Calculated properties

Compound	Symmetry	Case	Theory	Remark	Result
isolated neutral Ge–Os diatomic system	-	head-on approach along the lowest potential curve found, at the stated c.m. energy	scalar-relativistic LDA	not checked against measurements	classical turning point at 300 eV 0.892 Å; classical turning point at 1000 eV 0.666 Å; classical turning point at 3000 eV 0.4936 Å
reaction Mo(C6H6)(CO)3(g) + 3/4 CH3CH2OH(g) → Mo(s) + 5/4 C6H6(g) + 3/4 CH3CHO(g) + 3/2 CO2(g)	-	-	RPBE//rev-vdW-DF2	this method missed its lab check, putting depositions too far uphill	electronic contribution to the reaction energy -0.91 eV; reaction free energy at 200 °C with each gas at 1 bar -1.99 eV; reaction free energy at 300 °C with each gas at 1 bar -2.20 eV; reaction free energy at 400 °C with each gas at 1 bar -2.40 eV
clean C54 TiSi2(001) surface	-	C atom (bonded to 3 H and Pt, and to Ti of the surface) of intact adsorbed Pt(MeCp)Me3, at a coverage of 0.64/nm²	r²SCAN ΔSCF on r²SCAN+rVV10 geometries	not checked against measurements; the thin slab distorts; the surface is metastable, as it has a lower form; partly dissociated, with a bond stretched by over 18%; at best metastable, as a reacted form is lower	ΔEB(C 1s) relative to C bound to 3 H and Pt in Pt(MeCp)Me3 vapor, vacuum-referenced by adding the adsorbate-free surface's work function -1.10 eV; initial-state part of the C 1s shift (relative to C bonded to 3 H and Pt in gaseous Pt(MeCp)Me3, after adding the adsorbate-free surface's work function) 1.28 eV; final-state (screening) part of the C 1s shift (relative to C bonded to 3 H and Pt in gaseous Pt(MeCp)Me3, after adding the adsorbate-free surface's work function) -2.38 eV
polar Pca2₁ phase of Hf0.5Zr0.5O2 with 12.5 cat.% Bi and compensating vacancies on 3.12% of O sites	-	zero pressure, one Hf14Zr14Bi4O62 SQS	LDA	not checked against measurements	lattice parameter a 5.265 Å; b lattice parameter 5.051 Å; c-axis length 5.070 Å
unsupported (100) nanosheet comprising 6 cationic layers of orthorhombic Pca21-ZrO2	-	polarization along c, fluorine substituted for oxygen 2:1 on both surfaces, 1 O replaced per surface per 26 Å² cell	r²SCAN+rVV10	not checked against measurements	in-plane surface stress τ in the direction of the 5.06 Å cell vector (positive in tension) -0.03 N/m; surface stress σs perpendicular to the 5.06 Å cell vector (negative if compressive) -0.56 N/m; abs. shear surface stress (along the 5.06 Å cell axis) 1.61 N/m
gas-phase reaction GaMe2(OiPr) + HF → GaMe2F + iPrOH	-	-	ωB97M(2)//PBE0-D3(BJ)	not checked against measurements	heat of reaction at 298 K (ΔH, negative if exothermic) -34.2 kJ mol⁻¹
wurtzite AlN:B with 8.33% cation substitution and B columns running along the c axis	-	variable-cell relaxation to zero stress, Al44B4N48 supercell	r²SCAN+rVV10	-	static relative permittivity εr normal to c at constant strain 8.12; static k value along c at fixed strain 9.43
gaseous OsS	-	name: osmium monosulfide	ωB97M-V without VV10//ωB97X-D3(BJ)	not checked against measurements	average static electronic dipole polarizability 10.4 Å3
M-phase (P21/c) Hf0.5Zr0.5O2 (110) film with 8 layers of metal ions and vacuum on both sides	-	Hf planes alternating with Zr planes, no capping or adsorbates	r²SCAN+rVV10	not checked against measurements	average cation Bader charge in cation layer 1 (counted from the surface with the higher vacuum level) 2.59 e; average cation Bader charge in cation layer 2 (counted from the surface with the higher vacuum level) 2.64 e; average cation Bader charge in cation layer 3 (counted from the surface with the higher vacuum level) 2.66 e; average cation Bader charge in cation layer 4 (counted from the surface with the higher vacuum level) 2.66 e; average cation Bader charge in cation layer 5 (counted from the surface with the higher vacuum level) 2.66 e; average cation Bader charge in cation layer 6 (counted from the surface with the higher vacuum level) 2.66 e
added Al atom in a-TiSi2O6	-	charge state +3, averaged over cells	r²SCAN+rVV10 on r²SCAN geometries	not checked against measurements; a learned potential made the glass	migration barrier over 10 Å from the lowest-energy site 3.11 eV
quartz (silica)	P3_221	nitrogen-magnesium pair (N_O–Mg_Si), spin-1 center in the -1 charge state, symmetry close to C1	PBEsol on HSE06 geometries	-	N↑ − N↓ summed over all Mg atoms 0.00 electrons; N↑ − N↓ summed over all N atoms 1.69 electrons; N↑ − N↓ summed over all O atoms 0.27 electrons; N↑ − N↓ summed over all Si atoms 0.03 electrons
IGZO (InGaZnO4)	P2/m	rhodium on the gallium site (Rh_Ga), cation-ordered cell, minimum-energy defect configuration for every charge state	DD-r²SCAN	the supercell may bias an open shell's anisotropy; not checked against measurements	dE_f/dε for biaxial strain in the (001) plane, tension positive, q = 0 -92 meV/%; slope of defect formation energy vs. axial tensile strain, uniaxial stress in the [100] direction, q = 0 -21 meV/%
gas-phase reaction SiH3Me → SiHMe + H2	-	-	PBE0-D3(BJ)	the same calculation in ωB97M-V missed its lab check; the saddle lies below the separated products	ΔH‡ (298 K), one step 242.5 kJ mol⁻¹; single-step entropy of the transition state relative to the reactants at 298 K and 1 bar 17 J/(mol K)
gas-phase reaction Zn(tBu)Cl → ZnCl + tBu	-	-	CCSD(T)//PBE0-D3(BJ)	the same calculation in ωB97M-V missed its lab check	BDE at 298 K 281.7 kJ mol⁻¹
oxygen vacancy (V_O) close to the interface between amorphous Al2O3 and amorphous InGa3Zn2O8	-	in the amorphous Al2O3, 0.7 Å away from interface 1	r²SCAN	one site in one model; one charge is only metastable; a lower structure may be missing; the same calculation in HSE06 missed its lab check	thermodynamic charge-state transition energy (+2/+1) measured from the valence band top of amorphous InGa3Zn2O8 3.58 eV; thermodynamic charge-state transition energy (+2/0) measured from the valence band top of amorphous InGa3Zn2O8 3.06 eV
HfO2/Si(001)	-	Si atom (bonded to 2 O at 1.65 to 1.66 Å and 2 Si at 2.34 to 2.38 Å; 0.5 Å into the Si from the interface) in a stack	PBEsol ΔSCF on HSE06 geometries	atoms' shifts narrowly missed their lab check; one small model of the interface; the frozen core made Si's shifts 12% too large in test molecules	Si 2p XPS peak shift towards higher binding energy from the average position inside the elemental silicon 1.49 eV; initial-state component of the Si 2p chemical shift from the mean peak position inside the silicon 0.92 eV; final-state contribution to the Si 2p core-level shift relative to the mean line inside the silicon 0.57 eV